Computed values

We ran r2SCAN on cubic Li4HF3 [Pm-3m] (+1.5% [111] uniaxial strain) (remark: doubtful: the differences between the cells may be largely numerical noise or rounding) and found that its average electron effective mass is 1.31 m₀.
We ran PBEsol on orthorhombic Hf2SnSiO8 [Cmm2] and found that its average electron effective mass is 0.47 m₀.
When tetragonal BaSrCa2Se8 [P422] is calculated with HSE06 (remark: doubtful: two programs disagree under PBEsol), the average electron effective mass is 0.41 m₀.
When Ac2SiI2 [P-3m1] is calculated with rev-vdW-DF2 (remark: doubtful: the gap is so narrow that the bands may be inverted), the average electron effective mass is 0.28 m₀.
When SnO [Pmn21] (+2.25% shear strain between [100] and [001]) is calculated with r2SCAN+rVV10, the average electron effective mass is 0.35 m₀.
When orthorhombic Ge2N2O [Cmc2_1] (shear strain of +2.25% between the [100] and [010] directions) is calculated with r2SCAN, the average electron effective mass is 0.32 m₀.
We ran HSEsol on hexagonal CsAcTe2 [P6_3/mmc] and found that its average electron effective mass is 0.47 m₀.
We ran vdW-DF3-opt1 on triclinic C14H14Cl2HgN2O [P-1] (at p = 3 GPa) and found that its average electron effective mass is 2.24 m₀.
We ran HSE06 on rhombohedral Cd2InSbO6 [R3] (+0.75% [0001] uniaxial strain) and found that its average electron effective mass is 0.21 m₀.
We ran r2SCAN on trigonal LaCuCdAs2 [P3m1] and found that its average electron effective mass is 0.28 m₀.
We ran PBEsol on Hf2SnGeO8 [I-4m2] (+0.75% shear strain between [110] and [001]) and found that its average electron effective mass is 0.41 m₀.
When LiS [P63/mmc] is calculated with TPSS, the average electron effective mass is 0.51 m₀.
When triclinic C4H4AlI3N2 [P-1] is calculated with LDA (remark: doubtful), the average electron effective mass is 4.61 m₀.
We ran PBEsol on monoclinic Hf2ZrTiO8 [C2/m] (biaxially strained by +1% in the (001) plane) (remark: doubtful) and found that its average electron effective mass is 1.07 m₀.
We ran GLLB-SC on wurtzite CdTe [P63mc] and found that its average electron effective mass is 0.08 m₀. When CdTe (F-43m) is measured, the electron mass is 0.1 m_e (298 K).
We ran r2SCAN on rhombohedral Sr2BiSbO6 [R-3] (in the Ca2BiSbO6 lattice) and found that its average electron effective mass is 0.47 m₀.